Simulation summary

Al3 K1 Si1 [No. 107], (100) slab / r2SCAN / work function: 3.19 eV
B6 Mn1 Y1 Zr1 [No. 55] / r2SCAN / ρ: 5.66 g cm⁻³ / energy relative to competing phases: 0 meV/atom / cohesive energy per atom: 6.37 eV per atom / total density of states (TDOS) at E_F: 0.13 per eV per atom